First-principles data

| compound | space group | case | method | result |
|---|---|---|---|---|
| ordered Zr<sub>0.5</sub>Ti<sub>0.5</sub>C | P-6m2 | - | DFT (LDA) | volume 11.0 Å^3/atom |
| GeSi<sub>2</sub>N<sub>4</sub> | Cc | under uniaxial strain of -1.6% in the [010] direction | DFT-PBE | a-axis length 6.638 Å; unit-cell edge length b 9.242 Å; lattice parameter c 5.736 Å; mass density 4.272 g/cm3; mean nearest-neighbour distance 1.759 Å; smallest first-neighbour distance of silicon 1.727 Å |
| Al<sub>4</sub>AgCoRu<sub>2</sub> | R-3m | - | SevenNet-0 (machine-learned potential) | volume 13.7 Å^3/atom |
| LuSi<sub>2</sub>TaO<sub>8</sub> | I-4 | biaxially strained by +2.4% in the (001) plane, cell otherwise fixed | MACE-MPA-0+D3(BJ) (machine-learned potential) | strain-induced change in total energy 20.06 meV per atom; half-trace of the in-plane stress tensor (compression negative) 12.95 GPa |